Relaxed structures from a DFT study of Ag at the Σ11 (113)[1-10] symmetric tilt grain boundary in bcc Mo

They can include metastable forms and reference structures, such as a clean host or a free molecule. Learned potentials proposed many of the starting structures, and made any amorphous part.

A periodic cell (AgMo167), relaxed in r2SCAN with the first 24 atoms held:
168
Lattice="6.6838 7.3892 0 -6.6838 7.3892 0 0 0 27.1508" pbc="T T T"
Mo -1.114 4.393 0.204
Mo 3.342 4.393 0.204
Mo -5.57 7.175 0.159
Mo -1.114 7.175 0.159
Mo 3.342 7.175 0.159
Mo 1.114 11.782 0.204
Mo -1.114 1.754 0.411
Mo -3.342 9.143 0.411
Mo 1.114 9.143 0.411
Mo -3.342 6.43 1.465
Mo 1.114 6.43 1.465
Mo 5.57 6.43 1.465
Mo -3.342 3.718 1.669
Mo 1.114 3.717 1.669
Mo -1.114 11.107 1.669
Mo -5.57 8.432 25.178
Mo -1.114 8.432 25.178
Mo 3.342 8.432 25.178
Mo 1.114 3.627 25.896
Mo -1.114 11.016 25.896
Mo 3.342 11.016 25.896
Mo -3.342 6.364 26.037
Mo 1.114 6.364 26.037
Mo 5.57 6.364 26.037
Mo -5.57 8.52 2.285
Mo -1.113 8.52 2.284
Mo 3.342 8.519 2.285
Mo -1.115 5.72 2.752
Mo 3.341 5.72 2.751
Mo 1.114 13.109 2.752
Mo -1.115 3.078 3.087
Mo -3.342 10.467 3.086
Mo 1.114 10.467 3.087
Mo -3.341 7.796 3.657
Mo 1.114 7.796 3.657
Mo 5.57 7.796 3.658
Mo 1.114 5.05 4.147
Mo -3.342 5.05 4.147
Mo -1.114 12.439 4.147
Mo 1.116 2.411 4.573
Mo -1.112 9.8 4.573
Mo 3.344 9.8 4.572
Mo -5.569 7.095 5.074
Mo -1.113 7.095 5.071
Mo 3.343 7.095 5.073
Mo -1.113 4.408 5.549
Mo 3.343 4.409 5.548
Mo 1.115 11.798 5.549
Mo -1.112 1.743 5.995
Mo -3.341 9.132 5.996
Mo 1.115 9.132 5.996
Mo -3.34 6.436 6.482
Mo 1.118 6.437 6.482
Mo 5.572 6.434 6.482
Mo -3.34 3.743 6.97
Mo 1.117 3.743 6.97
Mo -1.112 11.132 6.969
Mo -5.57 8.45 7.445
Mo -1.111 8.45 7.446
Mo 3.347 8.45 7.445
Mo 3.344 5.747 7.93
Mo -1.111 5.75 7.926
Mo 1.116 13.136 7.931
Mo -1.11 3.083 8.387
Mo -3.338 10.471 8.387
Mo 1.116 10.47 8.388
Mo -3.34 7.796 8.842
Mo 1.117 7.796 8.843
Mo 5.572 7.795 8.841
Mo -3.342 5.075 9.355
Mo 1.119 5.076 9.355
Mo -1.111 12.466 9.355
Mo 1.12 2.45 9.809
Mo -1.111 9.835 9.804
Mo 3.343 9.839 9.808
Mo -5.56 7.081 10.248
Mo -1.111 7.077 10.246
Mo 3.338 7.081 10.248
Mo -1.11 4.404 10.864
Mo 3.35 4.413 10.891
Mo 1.113 11.801 10.89
Mo -1.11 1.752 11.182
Mo -3.336 9.162 11.183
Mo 1.117 9.162 11.184
Mo 5.573 6.348 11.587
Mo -3.361 6.36 11.586
Mo 1.138 6.36 11.587
Mo -3.329 3.758 12.317
Mo 1.108 3.758 12.318
Mo -1.111 11.153 12.322
Mo -5.563 8.405 12.458
Mo -1.111 8.418 12.46
Mo 3.343 8.405 12.457
Ag -1.107 5.655 13.74
Mo -3.362 7.632 13.748
Mo 1.142 7.635 13.748
Mo 5.574 7.56 13.737
Mo -1.112 2.845 13.771
Mo -3.331 10.382 13.767
Mo 1.108 10.383 13.767
Mo 3.322 5.61 13.927
Mo 1.138 12.998 13.92
Mo -5.561 8.369 15.044
Mo 3.343 8.37 15.043
Mo -1.109 8.371 15.057
Mo -3.319 3.702 15.22
Mo 1.098 3.702 15.221
Mo -1.11 11.084 15.231
Mo -3.346 6.304 15.909
Mo 1.124 6.304 15.908
Mo 5.573 6.29 15.89
Mo -1.11 1.682 16.334
Mo -3.34 9.099 16.334
Mo 1.119 9.099 16.334
Mo 3.348 4.34 16.648
Mo 1.116 11.73 16.648
Mo -1.11 4.343 16.662
Mo -5.557 7.007 17.241
Mo 3.335 7.006 17.24
Mo -1.11 7.011 17.263
Mo 1.117 2.371 17.715
Mo -1.11 9.756 17.725
Mo 3.347 9.761 17.715
Mo -3.341 5.002 18.159
Mo 1.118 5.003 18.16
Mo -1.112 12.396 18.154
Mo -3.342 7.717 18.669
Mo 1.121 7.717 18.669
Mo 5.573 7.713 18.664
Mo -1.111 3.004 19.131
Mo -3.338 10.394 19.133
Mo 1.116 10.395 19.132
Mo -1.111 5.67 19.588
Mo 3.345 5.666 19.578
Mo 1.116 13.056 19.577
Mo -5.571 8.364 20.063
Mo -1.111 8.367 20.068
Mo 3.348 8.365 20.062
Mo 1.117 3.663 20.549
Mo -1.111 11.053 20.549
Mo 3.344 11.052 20.55
Mo -3.342 6.348 21.03
Mo 1.117 6.348 21.031
Mo 5.571 6.346 21.029
Mo -1.112 1.66 21.52
Mo -3.34 9.05 21.519
Mo 1.117 9.05 21.52
Mo -1.113 4.321 21.97
Mo 3.343 4.323 21.971
Mo 1.115 11.712 21.97
Mo -5.569 6.997 22.427
Mo -1.112 6.996 22.431
Mo 3.344 6.997 22.427
Mo 1.115 2.324 22.938
Mo -1.113 9.715 22.94
Mo 3.344 9.714 22.938
Mo -3.343 4.948 23.386
Mo 1.115 4.949 23.385
Mo -1.114 12.339 23.385
Mo -3.342 7.705 23.834
Mo 1.115 7.706 23.835
Mo 5.571 7.705 23.834
Mo -1.114 2.984 24.473
Mo -3.342 10.372 24.473
Mo 1.114 10.373 24.474
Mo -1.113 5.627 24.767
Mo 3.343 5.627 24.767
Mo 1.115 13.017 24.768

A periodic cell (AgMo167), relaxed in r2SCAN with the first 24 atoms held:
168
Lattice="6.6838 7.3892 0 -6.6838 7.3892 0 0 0 27.1508" pbc="T T T"
Mo -1.114 4.393 0.204
Mo 3.342 4.393 0.204
Mo -5.57 7.175 0.159
Mo -1.114 7.175 0.159
Mo 3.342 7.175 0.159
Mo 1.114 11.782 0.204
Mo -1.114 1.754 0.411
Mo -3.342 9.143 0.411
Mo 1.114 9.143 0.411
Mo -3.342 6.43 1.465
Mo 1.114 6.43 1.465
Mo 5.57 6.43 1.465
Mo -3.342 3.718 1.669
Mo 1.114 3.717 1.669
Mo -1.114 11.107 1.669
Mo -5.57 8.432 25.178
Mo -1.114 8.432 25.178
Mo 3.342 8.432 25.178
Mo 1.114 3.627 25.896
Mo -1.114 11.016 25.896
Mo 3.342 11.016 25.896
Mo -3.342 6.364 26.037
Mo 1.114 6.364 26.037
Mo 5.57 6.364 26.037
Mo -5.57 8.526 2.285
Mo -1.115 8.525 2.285
Mo 3.342 8.527 2.282
Mo -1.115 5.728 2.753
Mo 3.341 5.728 2.755
Mo 1.113 13.118 2.753
Mo -1.115 3.088 3.089
Mo -3.343 10.477 3.09
Mo 1.112 10.478 3.089
Mo -3.342 7.808 3.659
Mo 1.113 7.809 3.655
Mo 5.571 7.809 3.655
Mo -3.343 5.066 4.146
Mo 1.113 5.065 4.15
Mo -1.116 12.454 4.15
Mo 1.116 2.427 4.575
Mo -1.115 9.816 4.575
Mo 3.343 9.817 4.574
Mo -5.57 7.112 5.077
Mo -1.113 7.112 5.077
Mo 3.342 7.114 5.074
Mo -1.112 4.429 5.55
Mo 3.341 4.427 5.556
Mo 1.111 11.818 5.55
Mo -1.113 1.764 5.997
Mo -3.342 9.154 5.996
Mo 1.114 9.153 5.996
Mo -3.341 6.459 6.488
Mo 1.117 6.459 6.484
Mo 5.569 6.459 6.483
Mo -3.341 3.771 6.966
Mo 1.116 3.769 6.975
Mo -1.115 11.158 6.975
Mo 3.342 8.473 7.444
Mo -5.568 8.476 7.451
Mo -1.115 8.477 7.45
Mo -1.112 5.78 7.937
Mo 3.343 5.778 7.933
Mo 1.113 13.17 7.938
Mo -1.115 3.113 8.385
Mo -3.34 10.496 8.405
Mo 1.118 10.502 8.385
Mo -3.341 7.837 8.845
Mo 1.111 7.828 8.846
Mo 5.576 7.827 8.846
Mo -3.342 5.109 9.338
Mo 1.114 5.108 9.36
Mo -1.114 12.497 9.36
Mo 1.12 2.481 9.815
Mo -1.116 9.87 9.816
Mo 3.343 9.878 9.795
Mo -5.56 7.116 10.271
Mo -1.122 7.116 10.27
Mo 3.343 7.12 10.25
Mo 3.345 4.44 10.885
Mo -1.098 4.455 10.9
Mo 1.102 11.844 10.899
Mo -1.124 1.819 11.172
Mo -3.341 9.187 11.224
Mo 1.128 9.207 11.173
Mo -3.34 6.353 11.527
Mo 1.138 6.389 11.591
Mo 5.55 6.389 11.59
Mo -3.34 3.82 12.309
Mo 1.109 3.817 12.335
Mo -1.104 11.204 12.334
Mo -5.649 8.494 12.474
Mo -1.031 8.491 12.473
Mo 3.343 8.478 12.454
Ag -3.34 7.72 13.695
Mo 1.149 7.663 13.721
Mo 5.539 7.663 13.72
Mo -1.127 3.041 13.793
Mo 1.129 10.429 13.794
Mo -3.34 10.511 13.78
Mo 3.344 5.667 14.031
Mo -1.158 5.692 14.166
Mo 1.161 13.08 14.162
Mo -5.611 8.321 15.042
Mo -1.068 8.32 15.042
Mo 3.345 8.362 15.055
Mo 1.123 3.661 15.249
Mo -1.118 11.05 15.25
Mo 3.343 11.055 15.263
Mo -3.34 6.229 15.831
Mo 1.122 6.243 15.843
Mo 5.566 6.243 15.843
Mo -3.34 9.021 16.298
Mo 1.127 9.053 16.35
Mo -1.123 1.665 16.35
Mo -1.104 4.303 16.67
Mo 3.344 4.29 16.69
Mo 1.107 11.692 16.671
Mo -5.571 6.973 17.239
Mo -1.11 6.973 17.239
Mo 3.343 6.972 17.238
Mo 1.117 2.32 17.722
Mo -1.112 9.709 17.722
Mo 3.345 9.721 17.744
Mo -3.342 4.962 18.171
Mo 1.118 4.965 18.157
Mo -1.117 12.354 18.157
Mo -3.341 7.675 18.642
Mo 1.113 7.667 18.652
Mo 5.573 7.668 18.652
Mo -1.113 2.969 19.14
Mo -3.34 10.353 19.116
Mo 1.116 10.358 19.139
Mo -1.113 5.641 19.576
Mo 3.343 5.64 19.581
Mo 1.114 13.031 19.577
Mo -5.568 8.336 20.069
Mo -1.115 8.336 20.07
Mo 3.342 8.333 20.073
Mo 1.117 3.637 20.548
Mo -1.116 11.026 20.548
Mo 3.343 11.03 20.559
Mo -3.342 6.32 21.026
Mo 1.114 6.322 21.027
Mo 5.571 6.322 21.027
Mo -1.112 1.634 21.511
Mo -3.341 9.022 21.512
Mo 1.114 9.023 21.51
Mo -1.112 4.303 21.974
Mo 3.342 4.301 21.968
Mo 1.112 11.693 21.973
Mo -5.57 6.978 22.427
Mo -1.113 6.978 22.427
Mo 3.343 6.979 22.43
Mo 1.116 2.31 22.941
Mo -1.115 9.7 22.94
Mo 3.342 9.701 22.941
Mo -3.343 4.939 23.387
Mo 1.115 4.935 23.385
Mo -1.115 12.325 23.385
Mo -3.342 7.692 23.828
Mo 1.114 7.693 23.833
Mo 5.571 7.693 23.833
Mo -1.114 2.974 24.468
Mo -3.342 10.363 24.469
Mo 1.113 10.363 24.468
Mo -1.112 5.621 24.769
Mo 3.343 5.62 24.767
Mo 1.115 13.01 24.768

A periodic cell (AgMo167), relaxed in r2SCAN with the first 24 atoms held:
168
Lattice="6.6838 7.3892 0 -6.6838 7.3892 0 0 0 27.1508" pbc="T T T"
Mo -1.114 4.393 0.204
Mo 3.342 4.393 0.204
Mo -5.57 7.175 0.159
Mo -1.114 7.175 0.159
Mo 3.342 7.175 0.159
Mo 1.114 11.782 0.204
Mo -1.114 1.754 0.411
Mo -3.342 9.143 0.411
Mo 1.114 9.143 0.411
Mo -3.342 6.43 1.465
Mo 1.114 6.43 1.465
Mo 5.57 6.43 1.465
Mo -3.342 3.718 1.669
Mo 1.114 3.717 1.669
Mo -1.114 11.107 1.669
Mo -5.57 8.432 25.178
Mo -1.114 8.432 25.178
Mo 3.342 8.432 25.178
Mo 1.114 3.627 25.896
Mo -1.114 11.016 25.896
Mo 3.342 11.016 25.896
Mo -3.342 6.364 26.037
Mo 1.114 6.364 26.037
Mo 5.57 6.364 26.037
Mo -5.57 8.515 2.287
Mo -1.114 8.516 2.286
Mo 3.341 8.516 2.285
Mo -1.114 5.716 2.752
Mo 3.342 5.716 2.751
Mo 1.114 13.106 2.751
Mo -1.114 3.07 3.086
Mo -3.343 10.46 3.086
Mo 1.113 10.46 3.086
Mo -3.341 7.787 3.659
Mo 1.114 7.786 3.659
Mo 5.57 7.787 3.659
Mo -3.341 5.042 4.146
Mo 1.114 5.041 4.148
Mo -1.115 12.432 4.146
Mo 1.115 2.402 4.57
Mo -1.113 9.791 4.569
Mo 3.343 9.791 4.569
Mo -5.569 7.084 5.073
Mo -1.113 7.084 5.072
Mo 3.343 7.084 5.072
Mo -1.113 4.396 5.546
Mo 3.342 4.397 5.546
Mo 1.114 11.788 5.543
Mo -1.113 1.727 6.002
Mo -3.341 9.117 6.002
Mo 1.115 9.116 5.999
Mo -3.339 6.42 6.485
Mo 1.116 6.418 6.486
Mo 5.571 6.42 6.485
Mo -3.339 3.729 6.964
Mo 1.115 3.726 6.97
Mo -1.114 11.118 6.964
Mo -5.569 8.43 7.443
Mo -1.112 8.429 7.441
Mo 3.342 8.429 7.441
Mo -1.111 5.73 7.93
Mo 3.344 5.73 7.93
Mo 1.116 13.12 7.928
Mo -1.11 3.061 8.386
Mo -3.34 10.45 8.386
Mo 1.117 10.457 8.372
Mo -3.34 7.763 8.856
Mo 1.116 7.762 8.854
Mo 5.572 7.763 8.856
Mo -3.339 5.057 9.357
Mo 1.116 5.055 9.369
Mo -1.114 12.446 9.357
Mo 1.117 2.408 9.795
Mo -1.113 9.804 9.786
Mo 3.347 9.804 9.786
Mo -5.567 7.066 10.268
Mo -1.106 7.062 10.265
Mo 3.339 7.062 10.265
Mo -1.107 4.384 10.848
Mo 3.342 4.384 10.848
Mo 1.118 11.785 10.845
Mo 1.118 9.149 11.146
Mo -1.114 1.732 11.187
Mo -3.334 9.121 11.187
Mo -3.333 6.331 11.635
Mo 5.567 6.33 11.635
Mo 1.116 6.342 11.667
Mo -3.344 3.738 12.259
Mo 1.117 3.735 12.258
Mo -1.107 11.127 12.259
Mo -5.566 8.407 12.483
Mo -1.09 8.418 12.478
Mo 3.326 8.417 12.479
Mo -1.141 5.657 13.447
Mo 3.372 5.658 13.444
Mo 1.117 13.055 13.532
Mo -1.121 3.006 13.727
Mo 1.118 7.74 13.722
Mo -3.33 10.398 13.726
Mo 1.117 10.417 13.722
Mo -3.329 7.612 13.777
Mo 5.566 7.611 13.777
Mo -5.566 8.363 15.066
Mo -1.116 8.392 15.08
Mo 3.352 8.392 15.081
Mo 1.116 3.571 15.158
Mo -3.337 3.741 15.194
Mo -1.113 11.132 15.193
Ag 1.116 6.193 15.784
Mo -3.321 6.31 15.909
Mo 5.555 6.311 15.91
Mo -1.126 1.724 16.331
Mo -3.324 9.114 16.331
Mo 1.116 9.128 16.324
Mo -1.075 4.372 16.619
Mo 3.309 4.371 16.619
Mo 1.117 11.768 16.613
Mo -5.567 7.033 17.27
Mo -1.118 7.031 17.285
Mo 3.352 7.031 17.285
Mo 1.118 2.381 17.721
Mo -1.113 9.8 17.713
Mo 3.348 9.8 17.714
Mo -3.337 5.018 18.149
Mo -1.115 12.407 18.149
Mo 1.115 4.99 18.22
Mo 1.117 7.728 18.645
Mo -3.33 7.733 18.668
Mo 5.562 7.733 18.668
Mo -1.118 3.015 19.125
Mo -3.334 10.406 19.124
Mo 1.117 10.416 19.128
Mo -1.111 5.684 19.581
Mo 3.341 5.684 19.58
Mo 1.116 13.073 19.569
Mo -5.568 8.388 20.072
Mo -1.11 8.385 20.07
Mo 3.34 8.384 20.07
Mo -1.111 11.068 20.549
Mo 3.342 11.068 20.549
Mo 1.116 3.67 20.559
Mo -3.337 6.359 21.027
Mo 1.115 6.366 21.038
Mo 5.568 6.359 21.026
Mo -1.11 1.67 21.514
Mo -3.342 9.059 21.514
Mo 1.116 9.056 21.504
Mo -1.112 4.332 21.965
Mo 3.341 4.332 21.965
Mo 1.115 11.723 21.968
Mo -5.569 7.003 22.426
Mo -1.113 7.008 22.427
Mo 3.343 7.008 22.427
Mo 1.115 2.334 22.947
Mo -1.111 9.723 22.94
Mo 3.342 9.723 22.94
Mo -3.343 4.956 23.384
Mo 1.114 4.957 23.382
Mo -1.113 12.346 23.383
Mo -3.342 7.71 23.834
Mo 1.114 7.713 23.837
Mo 5.57 7.71 23.834
Mo -1.115 2.988 24.47
Mo -3.341 10.377 24.47
Mo 1.114 10.376 24.467
Mo -1.113 5.629 24.767
Mo 3.343 5.63 24.767
Mo 1.115 13.019 24.767

A periodic cell (AgMo167), relaxed in r2SCAN with the first 24 atoms held:
168
Lattice="6.6838 7.3892 0 -6.6838 7.3892 0 0 0 27.1508" pbc="T T T"
Mo -1.114 4.393 0.204
Mo 3.342 4.393 0.204
Mo -5.57 7.175 0.159
Mo -1.114 7.175 0.159
Mo 3.342 7.175 0.159
Mo 1.114 11.782 0.204
Mo -1.114 1.754 0.411
Mo -3.342 9.143 0.411
Mo 1.114 9.143 0.411
Mo -3.342 6.43 1.465
Mo 1.114 6.43 1.465
Mo 5.57 6.43 1.465
Mo -3.342 3.718 1.669
Mo 1.114 3.717 1.669
Mo -1.114 11.107 1.669
Mo -5.57 8.432 25.178
Mo -1.114 8.432 25.178
Mo 3.342 8.432 25.178
Mo 1.114 3.627 25.896
Mo -1.114 11.016 25.896
Mo 3.342 11.016 25.896
Mo -3.342 6.364 26.037
Mo 1.114 6.364 26.037
Mo 5.57 6.364 26.037
Mo -5.57 8.517 2.287
Mo -1.113 8.517 2.287
Mo 3.342 8.517 2.287
Mo -1.115 5.718 2.752
Mo 3.342 5.718 2.753
Mo 1.114 13.107 2.754
Mo -1.115 3.075 3.088
Mo -3.342 10.464 3.087
Mo 1.113 10.464 3.086
Mo -3.341 7.793 3.66
Mo 1.115 7.791 3.66
Mo 5.57 7.792 3.66
Mo -3.342 5.047 4.148
Mo 1.114 5.046 4.148
Mo -1.114 12.436 4.148
Mo 1.116 2.405 4.574
Mo -1.112 9.797 4.572
Mo 3.344 9.797 4.573
Mo -5.569 7.091 5.075
Mo -1.113 7.09 5.075
Mo 3.343 7.09 5.075
Mo -1.112 4.403 5.55
Mo 3.343 4.403 5.551
Mo 1.115 11.795 5.552
Mo -1.111 1.735 6.001
Mo -3.341 9.124 6.001
Mo 1.116 9.127 6
Mo -3.34 6.428 6.486
Mo 1.117 6.429 6.487
Mo 5.573 6.428 6.486
Mo -3.338 3.738 6.969
Mo 1.117 3.738 6.969
Mo -1.113 11.127 6.969
Mo -1.112 8.441 7.446
Mo 3.345 8.441 7.446
Mo -5.567 8.436 7.452
Mo -1.109 5.741 7.934
Mo 3.344 5.741 7.934
Mo 1.117 13.128 7.93
Mo -1.108 3.07 8.39
Mo -3.339 10.46 8.391
Mo 1.118 10.461 8.387
Mo 1.118 7.787 8.85
Mo -3.34 7.781 8.854
Mo 5.575 7.78 8.854
Mo -3.339 5.064 9.357
Mo 1.118 5.066 9.364
Mo -1.11 12.453 9.357
Mo 1.118 2.436 9.799
Mo -1.111 9.823 9.798
Mo 3.35 9.823 9.798
Mo -5.566 7.068 10.279
Mo -1.106 7.076 10.256
Mo 3.343 7.076 10.257
Mo -1.101 4.402 10.874
Mo 3.339 4.401 10.875
Mo 1.119 11.792 10.868
Mo -1.095 1.753 11.194
Mo -3.351 9.142 11.194
Mo 1.119 9.152 11.185
Mo -3.322 6.338 11.616
Mo 1.119 6.346 11.614
Mo 5.559 6.338 11.618
Mo -3.331 3.759 12.295
Mo 1.118 3.766 12.301
Mo -1.116 11.148 12.294
Mo -5.565 8.426 12.456
Mo -1.117 8.417 12.458
Mo 3.355 8.419 12.458
Mo -3.298 7.576 13.739
Mo 1.121 7.636 13.743
Mo 5.538 7.578 13.74
Mo 1.118 10.429 13.743
Mo 1.116 13.08 13.651
Mo -1.116 3.016 13.771
Mo -1.141 5.667 13.786
Mo 3.375 5.666 13.778
Mo -3.332 10.403 13.772
Mo -1.078 8.413 15.049
Mo 3.319 8.412 15.05
Ag -5.564 8.384 15.074
Mo -3.345 3.748 15.215
Mo 1.121 3.799 15.228
Mo -1.102 11.138 15.214
Mo -3.338 6.315 15.907
Mo 1.118 6.307 15.873
Mo 5.574 6.315 15.908
Mo -1.181 1.722 16.325
Mo -3.265 9.111 16.325
Mo 1.118 9.117 16.338
Mo -1.113 4.36 16.641
Mo 3.349 4.361 16.642
Mo 1.118 11.755 16.638
Mo -1.102 7.014 17.239
Mo 3.338 7.015 17.24
Mo -5.566 6.99 17.327
Mo 1.119 2.355 17.655
Mo -1.099 9.778 17.728
Mo 3.336 9.777 17.728
Mo -3.323 5.011 18.154
Mo 1.117 5.012 18.152
Mo -1.127 12.4 18.154
Mo -3.338 7.728 18.666
Mo 1.117 7.72 18.66
Mo 5.572 7.728 18.665
Mo -1.106 3.009 19.127
Mo -3.343 10.399 19.126
Mo 1.118 10.406 19.141
Mo -1.108 5.672 19.574
Mo 3.341 5.672 19.574
Mo 1.117 13.065 19.58
Mo -5.567 8.382 20.075
Mo -1.113 8.37 20.061
Mo 3.346 8.37 20.061
Mo 1.117 3.661 20.527
Mo -1.11 11.061 20.552
Mo 3.343 11.061 20.552
Mo -3.34 6.355 21.026
Mo 1.116 6.356 21.029
Mo 5.572 6.355 21.025
Mo -1.112 1.666 21.517
Mo -3.34 9.056 21.517
Mo 1.116 9.051 21.517
Mo -1.112 4.327 21.966
Mo 3.342 4.327 21.966
Mo 1.115 11.716 21.979
Mo -5.568 7 22.422
Mo -1.112 7.001 22.426
Mo 3.342 7 22.426
Mo 1.115 2.331 22.942
Mo -1.114 9.716 22.938
Mo 3.346 9.716 22.938
Mo 1.114 4.95 23.379
Mo -3.339 4.951 23.387
Mo -1.116 12.34 23.387
Mo -3.342 7.707 23.833
Mo 1.114 7.708 23.836
Mo 5.57 7.706 23.833
Mo -1.114 2.985 24.472
Mo -3.342 10.374 24.473
Mo 1.114 10.375 24.467
Mo -1.112 5.629 24.766
Mo 3.341 5.629 24.766
Mo 1.114 13.019 24.773

A periodic cell (AgMo167), relaxed in r2SCAN with the first 24 atoms held:
168
Lattice="6.6838 7.3892 0 -6.6838 7.3892 0 0 0 27.1508" pbc="T T T"
Mo -1.114 4.393 0.204
Mo 3.342 4.393 0.204
Mo -5.57 7.175 0.159
Mo -1.114 7.175 0.159
Mo 3.342 7.175 0.159
Mo 1.114 11.782 0.204
Mo -1.114 1.754 0.411
Mo -3.342 9.143 0.411
Mo 1.114 9.143 0.411
Mo -3.342 6.43 1.465
Mo 1.114 6.43 1.465
Mo 5.57 6.43 1.465
Mo -3.342 3.718 1.669
Mo 1.114 3.717 1.669
Mo -1.114 11.107 1.669
Mo -5.57 8.432 25.178
Mo -1.114 8.432 25.178
Mo 3.342 8.432 25.178
Mo 1.114 3.627 25.896
Mo -1.114 11.016 25.896
Mo 3.342 11.016 25.896
Mo -3.342 6.364 26.037
Mo 1.114 6.364 26.037
Mo 5.57 6.364 26.037
Mo -5.57 8.519 2.287
Mo -1.114 8.521 2.284
Mo 3.341 8.52 2.285
Mo -1.114 5.72 2.751
Mo 3.341 5.719 2.751
Mo 1.113 13.109 2.752
Mo -1.116 3.078 3.089
Mo -3.343 10.466 3.089
Mo 1.113 10.466 3.092
Mo -3.342 7.795 3.658
Mo 1.114 7.798 3.655
Mo 5.569 7.795 3.659
Mo -3.344 5.052 4.148
Mo 1.113 5.052 4.149
Mo -1.114 12.441 4.148
Mo 1.115 2.412 4.565
Mo -1.112 9.803 4.572
Mo 3.341 9.802 4.572
Mo -5.57 7.093 5.074
Mo -1.114 7.098 5.072
Mo 3.341 7.098 5.072
Mo 1.114 11.801 5.549
Mo -1.113 4.409 5.551
Mo 3.34 4.409 5.551
Mo -1.113 1.742 6.003
Mo -3.343 9.13 6.003
Mo 1.114 9.129 6.011
Mo -3.338 6.435 6.487
Mo 1.115 6.443 6.474
Mo 5.567 6.435 6.487
Mo -3.343 3.746 6.968
Mo 1.114 3.738 6.958
Mo -1.113 11.135 6.968
Mo -5.57 8.457 7.438
Mo -1.111 8.455 7.44
Mo 3.339 8.454 7.44
Mo -1.111 5.751 7.926
Mo 3.34 5.751 7.926
Mo 1.115 13.14 7.937
Mo -1.119 3.077 8.394
Mo -3.335 10.468 8.394
Mo 1.116 10.478 8.39
Mo -3.33 7.794 8.847
Mo 5.56 7.793 8.846
Mo 1.115 7.789 8.866
Mo 1.113 5.044 9.287
Mo -3.337 5.073 9.362
Mo -1.117 12.461 9.362
Mo 1.116 2.434 9.797
Mo -1.114 9.854 9.805
Mo 3.346 9.853 9.805
Mo -5.568 7.086 10.233
Mo -1.117 7.084 10.22
Mo 3.347 7.083 10.22
Mo -1.075 4.417 10.896
Mo 3.307 4.417 10.895
Mo 1.117 11.815 10.901
Mo -1.127 1.766 11.183
Mo -3.325 9.156 11.183
Mo 1.116 9.169 11.192
Mo -3.32 6.348 11.595
Mo 5.554 6.35 11.594
Ag 1.115 6.224 11.716
Mo -3.339 3.778 12.322
Mo -1.113 11.169 12.322
Mo 1.117 3.603 12.364
Mo -5.568 8.386 12.447
Mo -1.118 8.422 12.433
Mo 3.35 8.422 12.434
Mo -3.328 7.614 13.728
Mo 5.564 7.612 13.728
Mo -1.122 3.001 13.789
Mo 1.117 7.738 13.786
Mo -3.33 10.392 13.789
Mo 1.116 10.411 13.793
Mo 1.116 13.051 14.018
Mo -1.142 5.645 14.076
Mo 3.373 5.644 14.085
Mo -5.566 8.368 15.031
Mo -1.089 8.379 15.036
Mo 3.325 8.379 15.035
Mo -3.343 3.698 15.255
Mo 1.116 3.696 15.257
Mo -1.108 11.086 15.255
Mo 1.116 6.296 15.835
Mo -3.333 6.287 15.864
Mo 5.566 6.287 15.864
Mo -1.116 1.686 16.328
Mo -3.335 9.074 16.329
Mo 1.118 9.102 16.371
Mo -1.107 4.333 16.67
Mo 3.341 4.334 16.669
Mo 1.117 11.733 16.673
Mo -5.567 7.012 17.239
Mo -1.106 7.008 17.243
Mo 3.339 7.008 17.243
Mo 1.118 2.352 17.722
Mo -1.113 9.747 17.732
Mo 3.347 9.747 17.732
Mo 1.115 4.998 18.146
Mo -3.339 5 18.156
Mo -1.114 12.389 18.156
Mo -3.34 7.7 18.657
Mo 1.116 7.698 18.659
Mo 5.572 7.7 18.657
Mo -1.111 2.998 19.131
Mo -3.341 10.386 19.132
Mo 1.116 10.393 19.146
Mo -1.112 5.662 19.58
Mo 3.343 5.662 19.579
Mo 1.115 13.052 19.581
Mo -5.569 8.359 20.068
Mo -1.112 8.359 20.07
Mo 3.342 8.358 20.07
Mo 1.115 3.657 20.548
Mo -1.114 11.048 20.553
Mo 3.345 11.048 20.553
Mo -3.34 6.342 21.029
Mo 1.115 6.34 21.029
Mo 5.569 6.342 21.029
Mo -1.112 1.653 21.515
Mo -3.34 9.043 21.515
Mo 1.116 9.043 21.517
Mo -1.113 4.319 21.971
Mo 3.342 4.318 21.971
Mo 1.114 11.71 21.974
Mo -5.568 6.993 22.428
Mo -1.113 6.993 22.428
Mo 3.343 6.993 22.429
Mo 1.115 2.323 22.941
Mo -1.113 9.711 22.942
Mo 3.343 9.711 22.942
Mo -3.341 4.947 23.386
Mo 1.114 4.946 23.383
Mo -1.115 12.336 23.386
Mo -3.342 7.702 23.833
Mo 1.114 7.701 23.833
Mo 5.57 7.702 23.833
Mo -1.114 2.981 24.473
Mo -3.343 10.37 24.473
Mo 1.114 10.369 24.474
Mo -1.113 5.626 24.767
Mo 3.343 5.626 24.768
Mo 1.115 13.016 24.768
